First-principles data

| formula | space group | method | remark | result |
|---|---|---|---|---|
| Pb2AlNbO6 | Fm-3m | LAK | - | hole mass (harmonic mean over directions) 0.495 m_e |
| Li2TeBr6 | P-31m | rVV10 | - | hole mass (harmonic mean over directions) 1.638 m_e; shear modulus (Hill average) 9.00 GPa; Young's modulus (Hill average) 23.08 GPa; elastic constant C11 40.66 GPa; elastic constant C12 12.37 GPa; elastic constant C13 8.19 GPa |
| Ba2Cu2SSe2 | C2/m | vdW-DF-cx | - | hole mass (harmonic mean over directions) 0.571 m_e |
| BaMoS4 | I41/a | r2SCAN | - | hole mass (harmonic mean over directions) 1.282 m_e |
| LuInV2O8 | I-4m2 | r²SCAN+rVV10 | - | hole mass (harmonic mean over directions) 5.534 m_e |
| K5H4I | Immm | LDA | doubtful | hole mass (harmonic mean over directions) 3.769 m_e |
| Cs2BaSrCl6 | P4/m | LDA | doubtful | hole mass (harmonic mean over directions) 2.553 m_e |
| Rb3ScAl2Sb3H3 | R3 | GAM | doubtful | hole mass (harmonic mean over directions) 1.149 m_e |
| ScSb3SeTe5 | R3m | optB88-vdW | doubtful: the gap is so narrow that the bands may be inverted | hole mass (harmonic mean over directions) 0.233 m_e |
| Sr2CdO3 | I4/mmm | EV93 | doubtful | hole mass (harmonic mean over directions) 1.331 m_e |
| BeCd2ZnTe4 | R3m | r2SCAN | - | hole mass (harmonic mean over directions) 0.270 m_e |
| LaInS2 | R-3m | SCAN | - | hole mass (harmonic mean over directions) 0.353 m_e |
| Cs3KI4 | Cmmm | LDA | doubtful | hole mass (harmonic mean over directions) 0.845 m_e |
| KRhSe2 | R3m | PBEsol | - | hole mass (harmonic mean over directions) 1.297 m_e; shear modulus (Hill average) 29.19 GPa; Young's modulus (Hill average) 75.00 GPa; elastic constant C11 115.5 GPa; elastic constant C12 45.28 GPa |
| ordered AlP0.4As0.6 | I-4m2 | r2SCAN | - | hole mass (harmonic mean over directions) 0.336 m_e |
| PbMg4SeTe4 | I4/mmm | r2SCAN | - | hole mass (harmonic mean over directions) 0.321 m_e |